Relaxed structures from a DFT study of W at the Σ13 (431)[-111] symmetric tilt grain boundary in fcc Cu

They can include metastable forms and reference structures, such as a clean host or a free molecule. Learned potentials proposed many of the starting structures, and made any amorphous part.

A periodic cell (Cu203W), relaxed in r2SCAN with the first 30 atoms held:
204
Lattice="8.2576 5.2632 0 -2.0644 10.5264 0 0 0 24.3957" pbc="T T T"
Cu -0.011 1.46 0
Cu 4.099 2.841 0
Cu 1.796 4.2 0
Cu 4.048 5.269 0
Cu 2.053 6.723 0
Cu -0.03 8.105 0
Cu 6.164 8.105 0
Cu 3.86 9.463 0
Cu -0.081 10.531 0
Cu 6.112 10.532 0
Cu 4.118 11.986 0
Cu 5.925 14.727 0
Cu 0.014 5.767 1.167
Cu 6.208 5.767 1.167
Cu 2.079 11.029 1.167
Cu 2.089 2.034 1.319
Cu 4.154 7.297 1.319
Cu 6.218 12.56 1.319
Cu -0.046 3.351 1.593
Cu 2.018 8.614 1.593
Cu 4.084 13.877 1.593
Cu -0.046 3.351 22.803
Cu 2.018 8.614 22.803
Cu 4.084 13.877 22.803
Cu 2.089 2.034 23.076
Cu 4.154 7.297 23.076
Cu 6.218 12.56 23.076
Cu 0.014 5.767 23.229
Cu 6.208 5.767 23.229
Cu 2.079 11.029 23.229
Cu 4.132 4.706 2.214
Cu 0.002 9.97 2.213
Cu 6.196 9.97 2.213
Cu 0.051 0.904 2.391
Cu 2.115 6.167 2.391
Cu 4.179 11.429 2.391
Cu 6.203 7.605 2.749
Cu 0.011 7.604 2.75
Cu 2.077 12.866 2.752
Cu 2.031 3.761 3.068
Cu 4.095 9.024 3.069
Cu 6.159 14.288 3.065
Cu 0.017 5.153 3.514
Cu 6.211 5.154 3.514
Cu 2.081 10.416 3.514
Cu 2.085 1.343 3.804
Cu 4.148 6.605 3.805
Cu 6.211 11.867 3.806
Cu 0 2.734 4.133
Cu 2.065 7.998 4.135
Cu 4.129 13.259 4.134
Cu 4.115 4.137 4.564
Cu -0.012 9.403 4.562
Cu 6.18 9.402 4.565
Cu 0.014 0.311 4.861
Cu 2.076 5.575 4.862
Cu 4.14 10.836 4.863
Cu 0.01 6.99 5.21
Cu 6.206 6.992 5.211
Cu 2.077 12.251 5.215
Cu 2.053 3.14 5.565
Cu 4.119 8.405 5.568
Cu 6.184 13.668 5.561
Cu -0.003 4.545 5.933
Cu 6.19 4.543 5.929
Cu 2.065 9.812 5.934
Cu 4.131 5.985 6.259
Cu 0.006 11.249 6.26
Cu 6.193 11.246 6.262
Cu 0.01 2.131 6.625
Cu 2.071 7.396 6.624
Cu 4.139 12.651 6.634
Cu 4.116 3.537 6.979
Cu -0.008 8.81 6.977
Cu 6.179 8.806 6.987
Cu 2.051 4.956 7.329
Cu 4.118 10.227 7.343
Cu 6.183 15.489 7.326
Cu 0.008 6.39 7.629
Cu 6.204 6.392 7.625
Cu 2.081 11.653 7.645
Cu 6.197 13.066 8.039
Cu 2.062 2.533 8.055
Cu 4.126 7.802 8.059
Cu -0.022 3.928 8.394
Cu 2.054 9.204 8.395
Cu 4.106 14.455 8.378
Cu 4.112 5.372 8.676
Cu -0.009 10.645 8.687
Cu 6.181 10.642 8.68
Cu 0.032 1.505 9.122
Cu 2.096 6.768 9.104
Cu 4.175 12.036 9.163
Cu 4.106 2.934 9.43
Cu -0.01 8.197 9.42
Cu 6.181 8.19 9.439
Cu 2.006 4.363 9.803
Cu 4.076 9.63 9.83
Cu 6.132 14.888 9.786
Cu 0.004 5.836 9.99
Cu 6.19 5.824 9.976
Cu 2.077 11.105 10.015
Cu 2.103 1.91 10.595
Cu 4.169 7.158 10.575
Cu 6.231 12.449 10.576
Cu -0.028 3.233 10.867
Cu 2.013 8.465 10.861
Cu 4.077 13.797 10.865
Cu 4.095 4.755 11.031
Cu -0.057 10.015 11.026
Cu 6.181 10.03 11.03
Cu 0.248 1.06 12.169
Cu 2.05 3.798 12.197
Cu 0.076 5.256 12.205
Cu 6.234 5.288 12.204
Cu 2.332 6.316 12.174
Cu 0.01 7.686 12.189
Cu 6.217 7.696 12.184
Cu 4.103 8.999 12.194
Cu 2.072 10.457 12.201
W 4.348 11.577 12.199
Cu 2.067 12.935 12.195
Cu 6.165 14.32 12.198
Cu 4.086 4.752 13.366
Cu -0.063 10.006 13.369
Cu 6.176 10.023 13.37
Cu -0.037 3.219 13.52
Cu 2.008 8.454 13.527
Cu 4.074 13.795 13.531
Cu 2.091 1.901 13.788
Cu 4.162 7.152 13.808
Cu 6.23 12.446 13.814
Cu -0.008 5.831 14.415
Cu 6.178 5.817 14.429
Cu 2.065 11.103 14.385
Cu 1.993 4.356 14.589
Cu 4.065 9.625 14.559
Cu 6.125 14.884 14.61
Cu 4.097 2.93 14.963
Cu -0.014 8.192 14.977
Cu 6.172 8.184 14.956
Cu 4.168 12.031 15.226
Cu 0.024 1.5 15.274
Cu 2.089 6.762 15.288
Cu 4.101 5.367 15.719
Cu -0.018 10.641 15.708
Cu 6.17 10.637 15.718
Cu -0.032 3.921 16.001
Cu 2.047 9.2 15.999
Cu 4.098 14.448 16.02
Cu 2.055 2.528 16.337
Cu 4.119 7.798 16.332
Cu 6.191 13.061 16.356
Cu 0.002 6.386 16.769
Cu 6.196 6.388 16.773
Cu 2.075 11.649 16.751
Cu 2.042 4.951 17.067
Cu 4.11 10.222 17.05
Cu 6.176 15.484 17.07
Cu 4.108 3.533 17.418
Cu -0.013 8.807 17.419
Cu 6.171 8.802 17.41
Cu 0.005 2.127 17.77
Cu 2.066 7.392 17.77
Cu 4.134 12.646 17.76
Cu 4.125 5.982 18.136
Cu 0.001 11.245 18.135
Cu 6.188 11.243 18.134
Cu -0.01 4.541 18.463
Cu 6.184 4.539 18.467
Cu 2.061 9.808 18.461
Cu 2.048 3.137 18.831
Cu 4.114 8.402 18.826
Cu 6.179 13.663 18.834
Cu 0.007 6.987 19.186
Cu 6.203 6.988 19.184
Cu 2.074 12.248 19.18
Cu 0.012 0.308 19.535
Cu 2.072 5.572 19.533
Cu 4.137 10.833 19.531
Cu 4.112 4.134 19.833
Cu -0.015 9.4 19.834
Cu 6.177 9.399 19.832
Cu -0.003 2.73 20.264
Cu 2.064 7.995 20.261
Cu 4.127 13.256 20.262
Cu 2.082 1.34 20.592
Cu 4.146 6.602 20.59
Cu 6.208 11.864 20.591
Cu 0.015 5.151 20.882
Cu 6.208 5.152 20.882
Cu 2.079 10.414 20.881
Cu 2.027 3.76 21.328
Cu 4.093 9.022 21.326
Cu 6.157 14.286 21.33
Cu 0.01 7.602 21.645
Cu 6.203 7.601 21.645
Cu 2.075 12.864 21.642
Cu 0.05 0.901 22.006
Cu 2.115 6.165 22.005
Cu 4.178 11.425 22.006
Cu 4.13 4.703 22.182
Cu 0.001 9.968 22.183
Cu 6.195 9.966 22.184

A periodic cell (Cu203W), relaxed in r2SCAN with the first 30 atoms held:
204
Lattice="8.2576 5.2632 0 -2.0644 10.5264 0 0 0 24.3957" pbc="T T T"
Cu -0.011 1.46 0
Cu 4.099 2.841 0
Cu 1.796 4.2 0
Cu 4.048 5.269 0
Cu 2.053 6.723 0
Cu -0.03 8.105 0
Cu 6.164 8.105 0
Cu 3.86 9.463 0
Cu -0.081 10.531 0
Cu 6.112 10.532 0
Cu 4.118 11.986 0
Cu 5.925 14.727 0
Cu 0.014 5.767 1.167
Cu 6.208 5.767 1.167
Cu 2.079 11.029 1.167
Cu 2.089 2.034 1.319
Cu 4.154 7.297 1.319
Cu 6.218 12.56 1.319
Cu -0.046 3.351 1.593
Cu 2.018 8.614 1.593
Cu 4.084 13.877 1.593
Cu -0.046 3.351 22.803
Cu 2.018 8.614 22.803
Cu 4.084 13.877 22.803
Cu 2.089 2.034 23.076
Cu 4.154 7.297 23.076
Cu 6.218 12.56 23.076
Cu 0.014 5.767 23.229
Cu 6.208 5.767 23.229
Cu 2.079 11.029 23.229
Cu 4.132 4.704 2.209
Cu 0.004 9.968 2.213
Cu 6.196 9.97 2.213
Cu 0.052 0.901 2.39
Cu 2.117 6.167 2.392
Cu 4.181 11.431 2.393
Cu 6.206 7.604 2.749
Cu 0.013 7.602 2.751
Cu 2.077 12.865 2.754
Cu 2.033 3.759 3.067
Cu 4.096 9.025 3.067
Cu 6.161 14.285 3.068
Cu 0.019 5.153 3.511
Cu 6.213 5.151 3.514
Cu 2.086 10.418 3.515
Cu 2.086 1.339 3.803
Cu 4.151 6.604 3.799
Cu 6.215 11.867 3.804
Cu 0.004 2.733 4.132
Cu 2.068 7.998 4.136
Cu 4.132 13.259 4.139
Cu 4.121 4.14 4.559
Cu -0.006 9.401 4.564
Cu 6.185 9.402 4.562
Cu 0.017 0.306 4.861
Cu 2.08 5.569 4.857
Cu 4.146 10.835 4.865
Cu 0.015 6.989 5.209
Cu 6.21 6.988 5.207
Cu 2.08 12.252 5.216
Cu 2.062 3.138 5.561
Cu 4.126 8.405 5.564
Cu 6.191 13.664 5.568
Cu 0.004 4.545 5.929
Cu 6.196 4.544 5.935
Cu 2.068 9.812 5.936
Cu 4.136 5.983 6.252
Cu 0.01 11.246 6.26
Cu 6.2 11.246 6.262
Cu 0.016 2.126 6.617
Cu 2.08 7.391 6.613
Cu 4.144 12.653 6.629
Cu 4.128 3.538 6.981
Cu -0.003 8.803 6.986
Cu 6.191 8.805 6.98
Cu 2.065 4.952 7.321
Cu 4.124 10.22 7.337
Cu 6.189 15.481 7.33
Cu 0.019 6.387 7.626
Cu 6.211 6.391 7.625
Cu 2.087 11.652 7.645
Cu 2.072 2.535 8.045
Cu 4.135 7.8 8.045
Cu 6.198 13.056 8.061
Cu -0.006 3.926 8.386
Cu 2.053 9.196 8.393
Cu 4.125 14.454 8.395
Cu 4.131 5.377 8.674
Cu -0.001 10.647 8.679
Cu 6.188 10.637 8.684
Cu 0.033 1.509 9.103
Cu 2.106 6.758 9.085
Cu 4.173 12.028 9.124
Cu -0.005 8.189 9.434
Cu 6.188 8.188 9.434
Cu 4.127 2.927 9.451
Cu 2.029 4.372 9.797
Cu 4.084 9.625 9.811
Cu 6.172 14.898 9.801
Cu 0.019 5.822 9.986
Cu 6.214 5.824 9.989
Cu 2.077 11.098 10.028
Cu 2.092 1.92 10.573
Cu 4.184 7.166 10.556
Cu 6.261 12.435 10.604
Cu 2.05 8.433 10.847
Cu -0.023 3.24 10.864
Cu 4.134 13.752 10.87
Cu 4.131 4.763 11.028
Cu 0.012 10.023 11.03
Cu 6.194 10.011 11.029
Cu 0.273 1.063 12.16
Cu 2.042 3.809 12.198
Cu 6.299 5.241 12.206
Cu 0.05 5.271 12.207
Cu 2.344 6.306 12.155
Cu 0.046 7.686 12.182
Cu 6.24 7.659 12.184
Cu 4.176 8.995 12.195
Cu 2.204 10.371 12.207
Cu 4.409 11.548 12.169
W 2.08 12.877 12.195
Cu 6.233 14.328 12.197
Cu 4.116 4.76 13.367
Cu 0.002 10.015 13.366
Cu 6.178 10.002 13.368
Cu -0.038 3.222 13.523
Cu 2.037 8.407 13.534
Cu 4.127 13.738 13.521
Cu 2.074 1.91 13.81
Cu 4.171 7.158 13.825
Cu 6.252 12.425 13.776
Cu -0.002 5.813 14.424
Cu 6.195 5.818 14.418
Cu 2.058 11.098 14.378
Cu 2.01 4.362 14.597
Cu 4.062 9.617 14.577
Cu 6.159 14.89 14.592
Cu 4.113 2.924 14.94
Cu -0.017 8.18 14.957
Cu 6.174 8.181 14.961
Cu 0.02 1.501 15.293
Cu 2.091 6.75 15.312
Cu 4.161 12.021 15.267
Cu 4.114 5.37 15.722
Cu -0.016 10.64 15.717
Cu 6.17 10.629 15.713
Cu -0.022 3.916 16.01
Cu 2.038 9.188 15.996
Cu 4.113 14.446 16.001
Cu 2.062 2.529 16.347
Cu 4.122 7.794 16.344
Cu 6.186 13.048 16.329
Cu 0.006 6.38 16.774
Cu 6.198 6.385 16.774
Cu 2.076 11.647 16.752
Cu 2.05 4.944 17.074
Cu 4.109 10.214 17.056
Cu 6.177 15.473 17.066
Cu 4.117 3.534 17.414
Cu -0.015 8.797 17.409
Cu 6.179 8.799 17.417
Cu 0.007 2.12 17.778
Cu 2.07 7.387 17.782
Cu 4.136 12.647 17.764
Cu 4.126 5.979 18.142
Cu 0.002 11.241 18.135
Cu 6.19 11.24 18.134
Cu -0.007 4.539 18.468
Cu 6.188 4.537 18.462
Cu 2.059 9.807 18.459
Cu 2.054 3.133 18.833
Cu 4.118 8.399 18.83
Cu 6.183 13.658 18.827
Cu 0.007 6.984 19.186
Cu 6.203 6.984 19.189
Cu 2.074 12.247 19.178
Cu 0.011 0.302 19.534
Cu 2.073 5.566 19.538
Cu 4.139 10.831 19.529
Cu 4.115 4.137 19.837
Cu -0.012 9.398 19.831
Cu 6.178 9.398 19.836
Cu 0 2.728 20.265
Cu 2.063 7.995 20.26
Cu 4.128 13.254 20.257
Cu 2.082 1.334 20.593
Cu 4.145 6.6 20.595
Cu 6.21 11.861 20.592
Cu 0.014 5.149 20.885
Cu 6.209 5.147 20.883
Cu 2.081 10.414 20.88
Cu 2.029 3.757 21.328
Cu 4.092 9.022 21.327
Cu 6.158 14.283 21.326
Cu 0.01 7.599 21.643
Cu 6.204 7.6 21.645
Cu 2.075 12.862 21.64
Cu 0.05 0.898 22.006
Cu 2.115 6.165 22.005
Cu 4.179 11.428 22.003
Cu 4.128 4.702 22.187
Cu 0.001 9.964 22.183
Cu 6.191 9.964 22.185

A periodic cell (Cu203W), relaxed in r2SCAN with the first 30 atoms held:
204
Lattice="8.2576 5.2632 0 -2.0644 10.5264 0 0 0 24.3957" pbc="T T T"
Cu -0.011 1.46 0
Cu 4.099 2.841 0
Cu 1.796 4.2 0
Cu 4.048 5.269 0
Cu 2.053 6.723 0
Cu -0.03 8.105 0
Cu 6.164 8.105 0
Cu 3.86 9.463 0
Cu -0.081 10.531 0
Cu 6.112 10.532 0
Cu 4.118 11.986 0
Cu 5.925 14.727 0
Cu 0.014 5.767 1.167
Cu 6.208 5.767 1.167
Cu 2.079 11.029 1.167
Cu 2.089 2.034 1.319
Cu 4.154 7.297 1.319
Cu 6.218 12.56 1.319
Cu -0.046 3.351 1.593
Cu 2.018 8.614 1.593
Cu 4.084 13.877 1.593
Cu -0.046 3.351 22.803
Cu 2.018 8.614 22.803
Cu 4.084 13.877 22.803
Cu 2.089 2.034 23.076
Cu 4.154 7.297 23.076
Cu 6.218 12.56 23.076
Cu 0.014 5.767 23.229
Cu 6.208 5.767 23.229
Cu 2.079 11.029 23.229
Cu 4.125 4.686 2.208
Cu -0.003 9.952 2.207
Cu 6.187 9.952 2.207
Cu 0.049 0.888 2.389
Cu 2.114 6.15 2.388
Cu 4.178 11.414 2.389
Cu 0.011 7.588 2.753
Cu 6.206 7.588 2.754
Cu 2.075 12.849 2.756
Cu 2.029 3.741 3.073
Cu 4.092 9.004 3.075
Cu 6.158 14.27 3.073
Cu 0.01 5.125 3.508
Cu 6.206 5.129 3.511
Cu 2.078 10.391 3.509
Cu 4.147 6.578 3.8
Cu 0.016 11.842 3.802
Cu 6.209 11.844 3.8
Cu 0 2.706 4.136
Cu 2.065 7.968 4.133
Cu 4.129 13.234 4.133
Cu 4.113 4.108 4.562
Cu -0.018 9.374 4.558
Cu 6.176 9.373 4.561
Cu 0.009 0.279 4.862
Cu 2.071 5.535 4.86
Cu 4.137 10.806 4.862
Cu 0.009 6.953 5.2
Cu 6.204 6.957 5.207
Cu 2.072 12.219 5.208
Cu 2.054 3.098 5.574
Cu 4.118 8.367 5.569
Cu 6.179 13.633 5.57
Cu -0.005 4.502 5.929
Cu 6.185 4.508 5.93
Cu 2.056 9.766 5.926
Cu 4.126 5.942 6.254
Cu 0 11.205 6.264
Cu 6.193 11.207 6.255
Cu 0.009 2.085 6.627
Cu 2.073 7.34 6.617
Cu 4.135 12.612 6.624
Cu 4.111 3.497 6.983
Cu -0.019 8.758 6.971
Cu 6.178 8.76 6.983
Cu 2.045 4.906 7.335
Cu 4.112 10.177 7.328
Cu 6.178 15.452 7.332
Cu 0.014 6.339 7.612
Cu 6.203 6.351 7.619
Cu 2.078 11.609 7.611
Cu 2.064 2.461 8.09
Cu 4.13 7.731 8.057
Cu 6.19 13.01 8.053
Cu -0.031 3.865 8.38
Cu 2.04 9.116 8.363
Cu 4.102 14.401 8.377
Cu 4.095 5.324 8.674
Cu -0.03 10.58 8.702
Cu 6.17 10.595 8.676
Cu 2.099 6.722 9.142
Cu 4.182 11.99 9.142
Cu 0.033 1.466 9.172
Cu -0.012 8.105 9.415
Cu 4.119 2.859 9.46
Cu 6.18 8.141 9.456
Cu 1.992 4.285 9.787
Cu 4.082 9.54 9.761
Cu 6.109 14.822 9.786
Cu -0.018 5.751 9.945
Cu 6.154 5.77 9.946
Cu 2.089 10.985 9.918
Cu 4.16 7.154 10.669
Cu 6.258 12.414 10.667
W 2.117 1.83 10.806
Cu -0.065 3.225 10.922
Cu 2.021 8.48 10.898
Cu 4.09 13.735 10.892
Cu 4.062 4.741 11.022
Cu -0.074 9.865 11.025
Cu 6.106 10.012 11.026
Cu 2.022 3.948 12.232
Cu -0.014 5.321 12.174
Cu 6.176 5.289 12.168
Cu 4.075 9.14 12.193
Cu 2.025 10.635 12.155
Cu 6.143 14.355 12.212
Cu 0.009 7.716 12.313
Cu 6.176 7.729 12.254
Cu 2.1 13.056 12.299
Cu 0.145 1.076 12.402
Cu 2.272 6.411 12.365
Cu 4.34 11.64 12.35
Cu 4.081 4.855 13.381
Cu -0.062 10.104 13.355
Cu 6.143 10.078 13.367
Cu -0.045 3.319 13.548
Cu 2.024 8.623 13.54
Cu 4.11 13.852 13.57
Cu 2.115 1.989 13.739
Cu 4.169 7.26 13.814
Cu 6.231 12.491 13.828
Cu 0.008 5.869 14.4
Cu 6.208 5.885 14.386
Cu 2.068 11.147 14.396
Cu 2.015 4.419 14.63
Cu 4.074 9.684 14.605
Cu 6.146 14.943 14.616
Cu 4.118 2.99 14.965
Cu 6.18 8.244 14.968
Cu -0.017 8.252 14.956
Cu 0.046 1.556 15.263
Cu 2.101 6.83 15.257
Cu 4.16 12.084 15.276
Cu 4.122 5.436 15.725
Cu -0.006 10.696 15.712
Cu 6.183 10.688 15.719
Cu -0.019 3.971 16.017
Cu 6.175 3.982 16.021
Cu 2.043 9.245 16.008
Cu 2.067 2.575 16.337
Cu 4.127 7.847 16.349
Cu 6.19 13.103 16.35
Cu 0.016 6.435 16.759
Cu 6.212 6.432 16.759
Cu 2.08 11.698 16.76
Cu 2.056 5.002 17.074
Cu 4.12 10.264 17.073
Cu 6.187 15.526 17.071
Cu 4.117 3.581 17.418
Cu -0.012 8.845 17.416
Cu 6.181 8.844 17.42
Cu 0.013 2.163 17.77
Cu 2.076 7.431 17.765
Cu 4.139 12.692 17.777
Cu 4.137 6.022 18.142
Cu 0.006 11.282 18.137
Cu 6.199 11.282 18.139
Cu -0.001 4.58 18.462
Cu 6.193 4.581 18.466
Cu 2.064 9.844 18.46
Cu 2.055 3.171 18.835
Cu 4.119 8.434 18.837
Cu 6.186 13.697 18.836
Cu 0.014 7.019 19.182
Cu 6.208 7.02 19.184
Cu 2.077 12.281 19.183
Cu 0.016 0.336 19.535
Cu 2.079 5.602 19.534
Cu 4.144 10.863 19.538
Cu 4.118 4.165 19.835
Cu -0.009 9.428 19.834
Cu 6.183 9.428 19.835
Cu 0.002 2.758 20.261
Cu 2.065 8.02 20.261
Cu 4.13 13.283 20.265
Cu 2.085 1.361 20.593
Cu 4.15 6.625 20.594
Cu 6.214 11.887 20.593
Cu 0.021 5.174 20.88
Cu 6.214 5.174 20.88
Cu 2.086 10.435 20.88
Cu 2.03 3.778 21.335
Cu 4.095 9.039 21.335
Cu 6.16 14.303 21.334
Cu 0.01 7.616 21.647
Cu 6.205 7.616 21.648
Cu 2.075 12.878 21.647
Cu 0.051 0.917 22.001
Cu 2.116 6.18 22.003
Cu 4.18 11.442 22.006
Cu 4.136 4.719 22.181
Cu 0.006 9.982 22.181
Cu 6.2 9.982 22.181

A periodic cell (Cu203W), relaxed in r2SCAN with the first 30 atoms held:
204
Lattice="8.2576 5.2632 0 -2.0644 10.5264 0 0 0 24.3957" pbc="T T T"
Cu -0.011 1.46 0
Cu 4.099 2.841 0
Cu 1.796 4.2 0
Cu 4.048 5.269 0
Cu 2.053 6.723 0
Cu -0.03 8.105 0
Cu 6.164 8.105 0
Cu 3.86 9.463 0
Cu -0.081 10.531 0
Cu 6.112 10.532 0
Cu 4.118 11.986 0
Cu 5.925 14.727 0
Cu 0.014 5.767 1.167
Cu 6.208 5.767 1.167
Cu 2.079 11.029 1.167
Cu 2.089 2.034 1.319
Cu 4.154 7.297 1.319
Cu 6.218 12.56 1.319
Cu -0.046 3.351 1.593
Cu 2.018 8.614 1.593
Cu 4.084 13.877 1.593
Cu -0.046 3.351 22.803
Cu 2.018 8.614 22.803
Cu 4.084 13.877 22.803
Cu 2.089 2.034 23.076
Cu 4.154 7.297 23.076
Cu 6.218 12.56 23.076
Cu 0.014 5.767 23.229
Cu 6.208 5.767 23.229
Cu 2.079 11.029 23.229
Cu 4.13 4.707 2.214
Cu -0.001 9.97 2.214
Cu 6.194 9.972 2.212
Cu 0.049 0.904 2.391
Cu 2.114 6.169 2.386
Cu 4.177 11.435 2.39
Cu 0.005 7.603 2.745
Cu 6.201 7.604 2.749
Cu 2.073 12.869 2.752
Cu 2.026 3.763 3.068
Cu 4.092 9.03 3.062
Cu 6.155 14.289 3.071
Cu 0.013 5.155 3.514
Cu 6.208 5.157 3.515
Cu 2.077 10.424 3.513
Cu 2.077 1.346 3.803
Cu 4.142 6.608 3.804
Cu 6.206 11.872 3.8
Cu -0.006 2.735 4.131
Cu 2.055 8.004 4.122
Cu 4.122 13.267 4.138
Cu 4.112 4.146 4.567
Cu -0.019 9.404 4.559
Cu 6.174 9.405 4.559
Cu 0.005 0.312 4.866
Cu 2.069 5.579 4.851
Cu 4.132 10.848 4.858
Cu 0.003 6.995 5.206
Cu 6.194 6.993 5.213
Cu 2.064 12.264 5.218
Cu 2.05 3.148 5.563
Cu 4.105 8.415 5.551
Cu 6.177 13.67 5.57
Cu -0.017 4.55 5.931
Cu 6.182 4.552 5.943
Cu 2.051 9.824 5.928
Cu 4.121 5.997 6.265
Cu -0.01 11.253 6.26
Cu 6.18 11.253 6.254
Cu 0.002 2.14 6.615
Cu 2.063 7.41 6.602
Cu 4.124 12.668 6.629
Cu 4.109 3.562 6.992
Cu -0.019 8.815 6.979
Cu 6.158 8.807 6.972
Cu 2.035 4.969 7.322
Cu 4.101 10.232 7.323
Cu 6.174 15.489 7.336
Cu -0.012 6.404 7.617
Cu 6.201 6.4 7.634
Cu 2.062 11.674 7.635
Cu 4.115 7.817 8.041
Cu 2.048 2.552 8.063
Cu 6.175 13.068 8.059
Cu -0.053 3.933 8.4
Cu 6.169 3.944 8.413
Cu 2.036 9.228 8.378
Cu 4.111 5.397 8.701
Cu 6.151 10.639 8.673
Cu -0.024 10.655 8.689
Cu 0.02 1.508 9.096
Cu 2.066 6.828 9.07
Cu 4.147 12.033 9.109
Cu -0.037 8.229 9.426
Cu 6.157 8.192 9.437
Cu 4.114 2.927 9.456
Cu 4.067 9.634 9.812
Cu 6.142 14.902 9.827
W 1.992 4.42 9.905
Cu 6.208 5.842 10.014
Cu -0.072 5.9 9.981
Cu 2.057 11.091 10.001
Cu 2.099 1.891 10.608
Cu 4.161 7.17 10.569
Cu 6.184 12.442 10.582
Cu -0.066 3.134 10.914
Cu 2.033 8.472 10.868
Cu 4.103 13.73 10.894
Cu 0.006 10 11.049
Cu 6.185 10.012 11.03
Cu 4.205 4.748 11.083
Cu 2.364 6.264 12.106
Cu 0.161 5.169 12.151
Cu 6.381 5.214 12.22
Cu 0.036 7.61 12.2
Cu 6.206 7.626 12.238
Cu 4.165 9.022 12.197
Cu 2.185 10.462 12.203
Cu 4.421 11.552 12.237
Cu 2.127 12.882 12.235
Cu 6.254 14.278 12.203
Cu 0.331 1.025 12.283
Cu 2.139 3.712 12.305
Cu 4.164 4.733 13.398
Cu 0.031 9.975 13.377
Cu 6.219 9.994 13.358
Cu 2.055 8.425 13.507
Cu 4.132 13.725 13.53
Cu -0.01 3.197 13.552
Cu 4.163 7.144 13.817
Cu 6.26 12.408 13.81
Cu 2.124 1.859 13.881
Cu 0.029 5.787 14.377
Cu 6.203 5.814 14.419
Cu 2.091 11.064 14.41
Cu 2.045 4.331 14.648
Cu 4.097 9.603 14.58
Cu 6.166 14.875 14.588
Cu 4.136 2.901 14.973
Cu 0.009 8.148 14.954
Cu 6.189 8.173 14.961
Cu 0.039 1.479 15.301
Cu 2.108 6.738 15.296
Cu 4.18 12.009 15.28
Cu 4.129 5.361 15.736
Cu 0.002 10.601 15.728
Cu 6.196 10.621 15.706
Cu -0.006 3.909 16.014
Cu 2.061 9.167 15.998
Cu 4.128 14.437 16.008
Cu 4.14 7.78 16.344
Cu 6.206 13.044 16.338
Cu 2.073 2.504 16.369
Cu 0.023 6.363 16.756
Cu 6.215 6.374 16.775
Cu 2.09 11.63 16.77
Cu 2.066 4.938 17.092
Cu 4.13 10.2 17.061
Cu 6.193 15.463 17.075
Cu 4.131 3.522 17.424
Cu 0 8.776 17.415
Cu 6.193 8.79 17.416
Cu 0.016 2.111 17.785
Cu 2.083 7.376 17.774
Cu 4.149 12.638 17.771
Cu 4.142 5.971 18.147
Cu 0.011 11.225 18.142
Cu 6.206 11.232 18.131
Cu 0.006 4.53 18.468
Cu 6.199 4.531 18.467
Cu 2.071 9.791 18.462
Cu 2.063 3.121 18.842
Cu 4.129 8.389 18.832
Cu 6.192 13.649 18.831
Cu 0.02 6.971 19.183
Cu 6.212 6.978 19.193
Cu 2.084 12.236 19.189
Cu 0.019 0.296 19.541
Cu 2.085 5.562 19.544
Cu 4.148 10.823 19.531
Cu 4.124 4.127 19.838
Cu -0.005 9.386 19.833
Cu 6.188 9.392 19.834
Cu 0.006 2.722 20.269
Cu 2.072 7.985 20.264
Cu 4.135 13.247 20.262
Cu 4.153 6.594 20.6
Cu 0.024 11.852 20.598
Cu 6.217 11.855 20.592
Cu 0.022 5.142 20.886
Cu 6.214 5.143 20.886
Cu 2.087 10.404 20.884
Cu 2.035 3.752 21.326
Cu 4.1 9.017 21.325
Cu 6.162 14.277 21.326
Cu 0.014 7.594 21.641
Cu 6.208 7.598 21.645
Cu 2.08 12.859 21.645
Cu 0.053 0.894 22.01
Cu 2.118 6.158 22.01
Cu 4.182 11.423 22.006
Cu 4.132 4.697 22.187
Cu 0.002 9.956 22.185
Cu 6.196 9.962 22.185
